Calculated properties

Task: estimate the MACE-MPA-0 (machine-learned potential) result for Ga$_{6}$PNAs$_{3}$Sb [#8] (under biaxial strain of -1% in the (010) plane).
Answer: energy relative to the unstrained cell 1.686 meV/atom and mean in-plane stress, positive in tension -1.261 GPa

Q: What does vdW-DF2 give for SnGeO$_{4}$ [#14] (under biaxial strain of -1% in the (001) plane)?
A: The energy relative to the unstrained cell is 1.648 meV/atom and the mean in-plane stress, positive in tension is -2.216 GPa.

Task: estimate the GGA-PBEsol result for a sheet of Mo2SSe3 (+1% uniaxial strain in its plane, at right angles to a shortest lattice vector).
Answer: energy relative to the unstrained cell 0.960 meV/atom and uniaxial stress, positive in tension 1.142 N/m

Task: estimate the PET-OMAD-S (machine-learned potential) result for CsTlCl$_{3}$ (cesium thallium trichloride) [#225] (under uniaxial strain of -1% in the [110] direction).
Answer: energy relative to the unstrained cell 0.055 meV/atom and uniaxial stress, positive in tension -0.072 GPa

Q: What does r²SCAN give for LaAlTa2S8 [Cm] (-3% biaxial strain in the (001) plane, other dimensions held) (remark: doubtful: it includes the strain energy of another functional's geometry)?
A: The energy relative to the unstrained cell is 13.24 meV/atom.

Task: estimate the GGA-PBEsol result for Ga7P3Sb4 [R3m] (+2% uniaxial strain along [0001]).
Answer: energy relative to the unstrained cell 3.389 meV/atom and uniaxial stress, positive in tension 2.287 GPa

Q: What does GGA-PBE give for InGa$_{3}$N$_{4}$ [#8] (under biaxial strain of -3% in the (100) plane)?
A: The energy relative to the unstrained cell is 25.38 meV/atom and the mean in-plane stress, positive in tension is -10.98 GPa.

Task: estimate the SevenNet-l3i5 (machine-learned potential) result for Sn2Si3C4Ge [Cm] (+1% biaxial strain in the (001) plane).
Answer: energy relative to the unstrained cell 2.454 meV/atom and mean in-plane stress, positive in tension 2.576 GPa

Q: What does PET-MAD-S 1.6 (machine-learned potential) give for Si4GeSn3 [Cm] (+2% uniaxial strain along [100])?
A: The energy relative to the unstrained cell is 3.065 meV/atom and the uniaxial stress, positive in tension is 1.898 GPa.

Q: What does SevenNet-0 (machine-learned potential) give for EuNb$_{2}$O$_{6}$ [#123] (under uniaxial strain of -2% in the [001] direction)?
A: The energy relative to the unstrained cell is 5.386 meV/atom and the uniaxial stress, positive in tension is -6.278 GPa.

Task: estimate the PET-OMat-S (machine-learned potential) result for ilmenite cadmium metastannate [#148] (+3% axial strain along [0001] at fixed cross-section).
Answer: energy relative to the unstrained cell 5.927 meV/atom and uniaxial stress, positive in tension 4.590 GPa

Q: What does MACE-MPA-0 (machine-learned potential) give for Zr$_{2}$Al$_{3}$C$_{4}$ [#194] (+2% axial strain along [11$\bar{2}$0] at fixed cross-section)?
A: The energy relative to the unstrained cell is 5.758 meV/atom and the uniaxial stress, positive in tension is 7.355 GPa.

Q: What does PET-MAD-S 1.6 (machine-learned potential) give for PdPtSn$_{8}$ [#21] (under uniaxial strain of +3% in the [100] direction)?
A: The energy relative to the unstrained cell is 4.546 meV/atom and the uniaxial stress, positive in tension is 2.004 GPa.

Q: What does PET-OMat-S (machine-learned potential) give for GeSi$_{3}$C [#8] (under biaxial strain of +3% in the (001) plane)?
A: The energy relative to the unstrained cell is 18.25 meV/atom and the mean in-plane stress, positive in tension is 5.707 GPa.

Task: estimate the GGA-PBE result for Ge$_{7}$Si [#156] (+1% biaxial strain in (0001), no Poisson relaxation).
Answer: energy relative to the unstrained cell 2.348 meV/atom and mean in-plane stress, positive in tension 1.520 GPa

Q: What does PET-OMat-S (machine-learned potential) give for ZrTiSi$_{4}$ [#22] (under uniaxial strain of +1.6% in the [010] direction)?
A: The energy relative to the unstrained cell is 2.403 meV/atom and the uniaxial stress, positive in tension is 3.094 GPa.